| compound | symmetry | case | theory | remark | result | observed |
|---|---|---|---|---|---|---|
| VLi₂Se₂ | #115 | - | DFT (PBEsol) | - | electronic density of states near the Fermi level (within about 0.2 eV) 0.460 states/eV per atom; near-EF spin polarization 94.49 %; maximum spin magnetic moment on a single atom 2.482 Bohr magnetons | - |
| double perovskite AgK₂SbCl₆ | - | at 1 GPa | DFT (PBEsol) | - | lowest Γ-point phonon frequency excluding acoustic modes (imaginary reported as negative) -66.38 cm^-1 | - |
| SnWO5 | Pmma | -0.8% biaxial strain in the (001) plane | rev-vdW-DF2 | - | electronic density of states near the Fermi level (within about 0.4 eV) 0.155 states/eV per atom; mean in-plane stress σ∥ (positive = tensile) -1.702 GPa | - |
| Fe₃Co | #123 | - | DFT (PBE) | - | magnetization M 2.4 Bohr magnetons per atom | Fe3Co (phase not stated): saturation moment per atom = 2.5 μB (approximate peak value of Fe-Co alloys near this composition) |
| SnTiBa₂O₆ | #123 | - | HSE06 hybrid DFT | - | calculated VBM–CBM gap 3.2 eV | - |
| SbFeO₃ | #99 | - | rSCAN | not the ground state | V/N 13 A^3/atom | - |
| zinc-blende aluminium phosphide | #216 | +0.75% shear, axes [110] and [001] | PBE+D3 | - | hole effective mass (harmonic mean over directions) 0.349 m0 | - |
| Zn₃MgO₄ | #38 | (010) biaxial strain, ε = -3.6% | DFT (PBEsol) | - | V/N 12 A^3/atom | - |
| NiPtSi | #216 | at 5 GPa | DFT (PBEsol) | - | lattice constant a 5.501 Å; crystal density 11.25 g cm⁻³; mean nearest-neighbour (NN) spacing 2.382 Å; shortest Si–X distance (X in the first shell) 2.382 Å; largest Si–ligand distance in the first coordination shell 2.382 Å; relative volume change -2.387 % | - |
| In₃AsSb₂ | #44 | (001) biaxial strain, ε∥ = +2.25%, ε⊥ = 0 | PET-OMAD-S (machine-learned potential) | without LO-TO splitting | highest optical phonon frequency at Γ 194 cm^-1 | - |
| InGaAlN3 | P3m1 | - | DFT-LDA | - | ΔEf -0.8 eV per atom | - |
| Li3Ag | P63/mmc | - | PBE+D3(BJ) | - | V/N 16 A^3/atom | - |
| In₂Sc₂YN₅ | #166 | R3̄m ordered phase, 25% dissimilar pairs | DFT (PBEsol) | - | ΔEf -1.1 eV per atom | - |
| niobium(IV) selenide (NbSe₂) | - | isolated sheet, biaxial strain ε∥ = +1.2% | GFN1-xTB (tight binding) | - | electronic density of states near the Fermi level (within about 0.2 eV) 1.594 states/eV per atom; energy relative to the unstrained structure 1.335 meV/atom; average in-plane stress (tensile positive) 0.639 N/m | - |
| RuPd2NiGe2 | P-4m2 | +1% biaxial strain in the (001) plane, other dimensions held | DFT (PBE) | - | calculated VBM–CBM gap 0.0 eV | - |
| CaPt3O6 | Cmmm | - | HSE06 hybrid DFT | - | calculated Eg^dir 1.142 eV | - |
| CoLaMg₄ | #189 | - | DFT (PBE) | - | magnetization M 0.0 Bohr magnetons per atom | - |
| MoWS₂Se₂ | #6 | (001) biaxial strain, ε∥ = +3%, ε⊥ = 0 | r²SCAN+D3(BJ) | doubtful | electron effective mass m* 0.53 m0 | - |
| La₂ZnP₂Te | #187 | - | DFT (PBE) | - | ΔEf -1.0 eV per atom | - |
| GeBiGaTe₄ | #3 | - | PET-OMAD-S (machine-learned potential) | - | V/N 31 A^3/atom | - |
| PbWSi₂O₈ | #47 | - | DFT (PBE) | doubtful | electronic density of states near the Fermi level (within about 0.4 eV) 0.329 states/eV per atom | - |
| YScPb | I4/mmm | - | r2SCAN meta-GGA | - | electronic density of states near the Fermi level (within about 0.2 eV) 1.177 states/eV per atom | - |
| Al₅PtW₂ | #123 | - | DFT (PBE) | - | electronic density of states near the Fermi level (within about 0.2 eV) 0.529 states/eV per atom | - |
| LiCd2Al2 | P4/nmm | - | SevenNet-l3i5 (machine-learned potential) | - | V/N 22 A^3/atom | - |